Task: estimate the PBEsol result for Cd substituting for Au (next to 2 Au and 8 Cu) in Au5Cu4Al (P4/mmm) (1 in 20).
Answer: D(E) averaged from about 0.4 eV below to about 0.4 eV above E$_F$ 0.293 states/eV per atom

Task: estimate the SG4 result for In$_3$BiTe$_4$ (#139).
Answer: D(E) averaged from about 0.4 eV below to about 0.4 eV above E$_F$ 0.477 states/eV per atom

Task: estimate the HSE06 result for a neutral Ag vacancy (next to 8 Ag, 3 Mg and 1 Y) in MgYAg6 (C2/m) (32-atom cell).
Answer: D(E) averaged from about 0.4 eV below to about 0.4 eV above E$_F$ 0.345 states/eV per atom

Q: What does LDA give for Pt$_2$SSe$_3$ (#8)?
A: The D(E) averaged from about 0.4 eV below to about 0.4 eV above E$_F$ is 0.212 states/eV per atom.

Task: estimate the PBEsol result for Ca$_5$Pd$_2$ (#15).
Answer: D(E) averaged from about 0.4 eV below to about 0.4 eV above E$_F$ 0.587 states/eV per atom

Q: What does PBEsol give for Ir$_5$Ni (#123)?
A: The D(E) averaged from about 0.4 eV below to about 0.4 eV above E$_F$ is 1.105 states/eV per atom.

Task: estimate the PBEsol result for a S atom occupying a B lattice site in Mg$_2$B (#12) (substituted fraction x = 1/18).
Answer: D(E) averaged from about 0.4 eV below to about 0.4 eV above E$_F$ 0.300 states/eV per atom

Q: What does HSE06 give for Cl substituting for Se in Pd5ZnSe (P4/mmm) (1 in 4)?
A: The D(E) averaged from about 0.4 eV below to about 0.4 eV above E$_F$ is 0.238 states/eV per atom.

Task: estimate the HSE06 result for Sc$_5$Rh$_2$Au (#69).
Answer: D(E) averaged from about 0.4 eV below to about 0.4 eV above E$_F$ 0.625 states/eV per atom

Task: estimate the r2SCAN result for In substituting for Ti in TiPd2 (I4/mmm) (1 in 9).
Answer: D(E) averaged from about 0.4 eV below to about 0.4 eV above E$_F$ 0.587 states/eV per atom

Q: What does BEEF-vdW give for a Li atom occupying a Cu lattice site (site 1 of 2) in enargite-type Cu$_3$SbS$_4$ (substituted fraction x = 1/12) (remark: doubtful: the average over energy may be far from the value at the Fermi level itself, and can even change the other way)?
A: The D(E) averaged from about 0.4 eV below to about 0.4 eV above E$_F$ is 0.221 states/eV per atom.

Q: What does r²SCAN+SOC give for Sr substituting for Ca in CaSc2Pt3 (P4/mmm) (1 in 4)?
A: The D(E) averaged from about 0.4 eV below to about 0.4 eV above E$_F$ is 0.494 states/eV per atom.